Computed values

When N occupying the oxygen site in a-InGaZnO4 cooled from the melt at 3 K/ps (O site with Ga–O = 1.85 Å and Zn–O = 2.03, 2.07, 2.09 Å before defect formation) is calculated with r²SCAN (remark: a learned potential made the glass; not checked against measurements, and a related check on crystals missed; a single hole may be bound too weakly; one site in one model; includes a lasting rearrangement of the glass), the (1+/0) defect level below the bottom of the conduction band is 0.54 eV, the (0/1−) defect level below the bottom of the conduction band is 0.80 eV, the (1+/0) defect level above the top of the valence band is 1.01 eV and the (0/1−) defect level above the top of the valence band is 0.74 eV. When a substitutional fluorine impurity (F_O) in amorphous In-Ga-Zn-O of composition In:Ga:Zn = 3:1:2 (at an O site originally bonded to Zn at 1.94 Å, Ga at 1.95 Å, Zn at 2.06 Å, In at 2.24 Å) is calculated with HSE06 (relaxed in HSE06) (remark: a learned potential made the glass; not checked against measurements; one site in one model; may include the glass's own relaxation; includes a lasting rearrangement of the glass), the (1+/1−) defect level below the bottom of the conduction band is -1.40 eV. When a substitutional fluorine impurity (F_O) in amorphous In-Ga-Zn-O of composition In:Ga:Zn = 1:3:6 (on a host O site, original nearest neighbours Ga (1.82 Å), Ga (1.83 Å) and Zn (1.98 Å)) is calculated with HSE06 (relaxed in HSE06) (remark: a learned potential made the glass; not checked against measurements; one site in one model; the ion has left its site, so it's more like an interstitial near a neutral vacancy), the (1+/1−) defect level below the bottom of the conduction band is -0.15 eV. When substitutional N on the O site in amorphous In-Zn-O (In:Zn = 2:1) (O site with Zn–O = 2.09 Å and In–O = 2.15, 2.17, 2.21 Å before defect formation) is calculated with HISS (remark: a learned potential made the glass; not checked against measurements, and a related check on crystals missed; one site in one model), the (1+/1−) defect level below the bottom of the conduction band is 0.57 eV and the (1+/1−) defect level above the top of the valence band is 2.13 eV.